Q: What does HISS give for In on P's site in zinc-blende InP [F-43m] (net spin 2 μB at charge 0 and 1 μB at charge -1) (remark: such values missed their lab check)?
A: The reorganization energy in charge state 0, from the optimized geometry of charge state -1 is 0.26 eV, the S (q = 0, from the q = -1 geometry) is 18, the effective phonon energy at charge 0, 0/-1 configuration coordinate is 14 meV, the reorganization energy in charge state -1, from the optimized geometry of charge state 0 is 0.29 eV, the S (q = -1, from the q = 0 geometry) is 17 and the effective phonon energy at charge -1, 0/-1 configuration coordinate is 16 meV.

Task: estimate the rev-vdW-DF2 result for the band of the O-H stretch of hydrogen-bonded OH bonded to Si (one mode per cell) at the reacting site before the step O-HfCl3* + NH3 → O-HfCl2(NH2)* + HCl (earlier: HfCl4 binds at O-H and loses Cl as HCl) on Q³ α-cristobalite SiO2(101) surface (4.9 SiOH nm⁻²) (1.6 nm² surface cell) (remark: such values missed their lab check in r2SCAN+rVV10).
Answer: ω_harm 3487 cm⁻¹